When La2Fe3B5 (C2) is calculated with r2SCAN meta-GGA, the distance between nearest boron atoms is 1.65 Å, the shortest Fe–B distance is 1.90 Å and the shortest La–B distance is 2.62 Å.

We ran r2SCAN meta-GGA on Hf2AsP (R3m) and found that its absorption cross section per particle volume (C_abs/V) for a small sphere immersed in water, 400 to 700 nm is 13 μm²/μm³ and its absorption cross section per particle volume (C_abs/V) for a small sphere immersed in water, 700 to 1350 nm is 4.7 μm²/μm³.

We ran r2SCAN meta-GGA on Sr4AlSn8 (Pmm2) and found that its occupation n_3p per Al atom is 2.3, its centroid of the occupied Al 3p PDOS (EF = 0) is -3.86 eV, its occupation n_5s per Sn atom is 1.6, its centroid of the occupied Sn 5s PDOS (EF = 0) is -6.90 eV, its occupation n_5p per Sn atom is 3.0 and its centroid of the occupied Sn 5p PDOS (EF = 0) is -2.06 eV.

We ran r2SCAN+U+rVV10 on Rb2MnSnI6 (R-3) and found that its E_hull is 40 meV atom⁻¹, its theoretical density is 4.46 g/cm^3 and its formation enthalpy with spin-orbit coupling is -1.056 eV atom⁻¹.